crystal, symmetry, case, theory, remark, result
cubic GeMg4O8Si, "F-43m, No. 216", "(001) in-plane biaxial strain of +1.5%, no out-of-plane cell relaxation", HSE06, -, theoretical band gap Eg 5.7 eV
cubic potassium vanadium nitride KVN2, "Fd-3m, No. 227", -, PBEsol, doubtful, harmonic mean of the directional hole effective masses 0.257 m_0
rhombohedral Pt-Ag compound Pt3Ag5, "R-3m, No. 166", -, EAM (force field), without LO-TO splitting, top zone-centre optical mode 223 cm⁻¹
MnRh2S4, Fd-3m, -, AM05, doubtful: it includes the strain energy of another functional's geometry, formation energy per atom -0.5 eV per atom
monoclinic SSeW, "Pm, No. 6", uniaxial strain ε = +1.5% along [001], r2SCAN+D3(BJ), -, electron effective mass m* 0.49 m_0
tetragonal Cu-Zn-In compound Cu5Zn4In, "P4/mmm, No. 123", -, r2SCAN+SOC, -, density of electronic states g(E) within roughly 0.2 eV on either side of the Fermi level 0.219 states/eV per atom
tetragonal BiGd4N4Sb, "P4/mmm, No. 123", at the lattice parameters of Gd4BiSbO4, HISS, -, total magnetic moment per atom 2.5 μB/atom
γ-TiCu, P4/nmm, -, HSE12s, -, density of electronic states g(E) within roughly 0.2 eV on either side of the Fermi level 0.472 states/eV per atom; average band velocity magnitude at EF 4.462 10⁵ m/s
MgLa3N, Pmmm, -1% biaxial strain in the (010) plane, v2-sregTM, -, density of electronic states g(E) within roughly 0.2 eV on either side of the Fermi level 1.048 states/eV per atom
Mo2RhNi, Pmmn, -, PBEsol, -, formation energy per atom -0.1 eV per atom
orthorhombic Ge2PbSi, "Pmm2, No. 25", -, MACE-MPA-0 (machine-learned potential), without LO-TO splitting, top zone-centre optical mode 300 cm⁻¹
trigonal Hf3SSe5, "P31m, No. 157", -, r2SCAN+D3(BJ), -, theoretical band gap Eg 0.9 eV